DFT results

TaNbMoFe (F-43m) by r²SCAN => volume 15.5 Å³ per atom